Simulation summary

At the DFT-r2SCAN level, Mg3BeN2O in P4/mmm, tetragonal shows a formation energy of -1.55 eV/atom.
At the r2SCAN+D4 level, InGaSSe in R3m, rhombohedral shows a mean atomic volume of 25.5 A^3/atom.
According to PET-OMat-S (machine-learned potential), MnAlSn in Pnma, orthorhombic (+1.6% biaxial strain in (001), no Poisson relaxation) has an E_strained − E_unstrained of 5.833 meV atom⁻¹ and an average in-plane stress (tensile positive) of 3.927 GPa.
At the DFT (LDA) level, Cs4IF3 in Pm-3m, cubic shows a harmonic mean of the directional hole effective masses of 0.611 m_0, a G_VRH of 7.80 GPa, an E_VRH of 20.56 GPa, a highest phonon frequency at q = 0 for the cell used in the calculation of 164.5 cm-1, a VRH Poisson's ratio of 0.318 and a longitudinal acoustic velocity (polycrystalline average) of 2.634 km/s.